{"compound": "ZnInGaO4", "space_group": "R3m", "system": "Ca on Ga's site, ordered model, charge -1", "method": "PBEsol (partly with r2SCAN force constants) + T-matrix", "remark": "not checked against measurements; the defect's scattering is probably a little low; a charged defect's resonance can depend on the cell's size; the real, disordered material conducts heat much less well", "ν_res, lowest resonant scattering frequency of phonons, sharp or broad, from phase shifts [THz]": 2.3}
{"compound": "intermediate 1 in the scission of the Al-P bond of AlP (cluster model AlCl₂(H₂O)-PH₂) by HF in an aqueous medium", "system": "3 further explicit waters, etchant at 1 mol/L, a path on which the metal first binds the new group; at this point: with the bond whole and no new group other than water on the metal", "method": "B3LYP-D4/C-PCM", "Al–P(leaving group) distance [Å]": 2.556}
{"compound": "the reaction HCOOH* → CHOH* + O* on Ru(10-15) precovered with 1.2 dmpd per nm²", "system": "1.69 nm² cell, dmpd: 2,4-dimethylpentadienyl", "method": "RPBE//rev-vdW-DF2", "remark": "the clean surface was searched harder than the layer; the clean surface's cell may differ in width", "ETS(covered) − ETS(clean), both relative to the gas phase [eV]": 0.04}
{"compound": "a free-standing (100) film of 6 cation layers cut from polar orthorhombic (Pca21) HfO2", "system": "polar axis c, 1×2 cell, bare, doped with 1 Ce for Hf per 51 Å² cell, dopants in the outermost cation layer", "method": "one-shot HSE06 on r2SCAN+rVV10 orbitals and geometries", "remark": "not checked against measurements; includes a lasting rearrangement of the host", "ΔE_sol per Ce, C1 CeO₂ → m-HfO₂ [eV per Ce]": -0.418}